First-principles data

## NiCl2(10-14) with one added NiCl2 unit, reaction NiH* + Cl* + H2(g) → NiH2* + HCl(g) at the added Ni atom (originally bonded to 4 Cl), 1.44 nm² cell
HSE06-D3(BJ)//r2SCAN+rVV10 results
remark: not checked against measurements; a state may be metastable; another spin state is close in energy; its electronic state is in doubt
reaction energy of the ligand's uptake: 0.79 eV

## aqueous cleavage of the Si-O bond of Si(OH)₃-OSi(CH₃)₃ (a cluster model of a silylated oxide or low-k film) by acid hydrolysis with H₃O⁺, 1 M etchant, 3 more waters treated explicitly, associative channel
ωB97M-V/SMD//B3LYP-D4 results
remark: this method missed its lab check; the change with temperature is unreliable; probably too high, as the hydronium must stay beside the bond
largest free energy barrier at 80 °C measured from the reactants or any preceding minimum: 101.3 kJ mol⁻¹
log10 of the pseudo-first-order Eyring rate constant per bond in s⁻¹ at 80 °C and 1 mol/L etchant: -2.1
largest free energy barrier at 160 °C measured from the reactants or any preceding minimum: 118.7 kJ mol⁻¹
log10 of the pseudo-first-order Eyring rate constant per bond in s⁻¹ at 160 °C and 1 mol/L etchant: -1.4

## clean β-Ga₂O₃ (010) surface, ordered monolayer of the sulfonic acid C8H18O3S (R-SO3H → RSO3* + H*, R = octyl, H* on a surface anion), 1.46 molecules per square nanometre, with 1 in the computational cell
rev-vdW-DF2 results
number of gauche defects in the tails: 0 per cell
⟨N_bonds⟩ (molecule–surface): 2 per molecule
average distance from the adsorbate's O to the surface Ga atoms it is bonded to: 1.94 Å

## MgO (Fm-3m), Ga on Mg's site next to interstitial H, in its lowest form at each charge
r²SCAN results
remark: not checked against measurements
relaxation volume for q = -2, EF at the VBM: 25.7 Å3
Ω_rel for q = -2 with EF at the conduction-band minimum: 6.1 Å3
dE_f/dε_∥ ((001) biaxial strain, tension positive, charge state -2, EF = E_VBM): -371 meV/%
strain derivative of the defect formation energy for uniaxial stress along [110] (tensile strain positive), charge state -2, EF at the VBM, minimum over defect orientations: -177 meV/%
strain coefficient of the formation energy (tension positive) for uniaxial loading along [110] with free lateral relaxation, most positive over orientations, charge -2, Fermi level at EV: -175 meV/%

## In-Ga-O in the amorphous phase (In:Ga at. ratio 1:5), Ga atom (bonded to 4 O; to 5 O without the defect; 2.28 Å from the defect) at interstitial H (charge +1; as a hydroxyl; nearest metals Ga at 2.3 Å, Ga at 2.6 Å, Ga at 2.8 Å, Ga at 2.8 Å and Ga at 2.8 Å)
LAK on r2SCAN geometries results
remark: such values missed their lab check; a learned potential made the glass
gallium-71 quadrupolar coupling C_Q: 18.0 MHz

## gas-phase ligand-exchange reaction SiH₃N(CH₃)₂ + BBr₃ → SiH₂BrN(CH₃)₂ + BHBr₂
r2SCAN-D4//ωB97X-D3(BJ) results
remark: not checked against measurements
reaction enthalpy ΔHr (298 K): -46.7 kJ mol⁻¹

## tetragonal SrTiO3 (I4/mcm), Ni on Ti's site, net spin 0 μB at charge 0 and 1 μB at charge -1
r²SCAN results
remark: one charge is never the lowest (negative U); depends on the cell's size; may include a distortion of the host itself; this method missed its lab check
acceptor ionization energy (0/-): 0.82 eV
(0/-) level's depth below the conduction band minimum: 1.48 eV

## the gas-phase ion-pair formation e⁻ + TeCl(NMe2) → TeCl⁻ + NMe2⁺ (rearranged) + e⁻
CCSD(T)//ωB97X-D3(BJ) results
remark: not checked against measurements
thermochemical threshold at 0 K: 5.44 eV

## initially bare Si0.5Ge0.5(100), with buckled dimers (p(2×2)), after adsorbing 13.1 O per nm², removal of one surface atom as SiO(g), 1.23 nm² cell
rev-vdW-DF2//r2SCAN+rVV10 results
remark: not checked against measurements; a rebuilt layer, which a real surface needn't reach; an upper bound; one random arrangement of the alloy
lowest removal energy found among the sites, with any ligands supplied by the surface: 4.63 eV

## MoSi₂ (molybdenum silicide) (I4/mmm), cleavage fracture on a (001) plane decorated with Ti_Mo substitutional defects, C11b structure, Ti sheet of 2.44 nm⁻² or 1 per 4 primitive surface cells, uncharged cell, fracture plane between atomic layers spaced 1.33 Å, Si outermost on each face
r²SCAN results
normal traction Tn at rigid opening δ = 0.25 Å: 26.2 GPa
normal traction Tn at rigid opening δ = 0.45 Å: 32.9 GPa
normal traction Tn at rigid opening δ = 0.57 Å: 33.8 GPa
normal traction Tn at rigid opening δ = 0.65 Å: 33.5 GPa
normal traction Tn at rigid opening δ = 0.9 Å: 30.2 GPa
normal traction Tn at rigid opening δ = 1.4 Å: 17.9 GPa

## the reaction 4 TiF4(g) + 6 SiH2I2(g) → TiSi2(s) + 3 TiI4(g) + 4 SiF4(g) + 6 H2(g)
r2SCAN+rVV10//rev-vdW-DF2 results
remark: this method missed its lab check, putting depositions too far uphill
ΔE_elec of reaction: -6.28 eV
free energy of reaction, ΔGr, at 200 °C and a partial pressure of 1 bar for each gas: -6.92 eV
free energy of reaction, ΔGr, at 300 °C and a partial pressure of 1 bar for each gas: -7.04 eV
free energy of reaction, ΔGr, at 400 °C and a partial pressure of 1 bar for each gas: -7.18 eV

## gaseous Hf(NMe2)3(NEtMe), name: tris(dimethylamido)(ethylmethylamido)hafnium
G0W0@ωB97X-D3(BJ)//ωB97X-D3(BJ) results
remark: not checked against measurements
BE of occupied level 19 (levels counted from the highest, degeneracies grouped): 19.6 eV
BE of occupied level 20 (levels counted from the highest, degeneracies grouped): 21.2 eV
BE of occupied level 21 (levels counted from the highest, degeneracies grouped): 22.5 eV
BE of occupied level 22 (levels counted from the highest, degeneracies grouped): 23.8 eV
BE of occupied level 23 (levels counted from the highest, degeneracies grouped): 26.8 eV
BE of occupied level 24 (levels counted from the highest, degeneracies grouped): 39.1 eV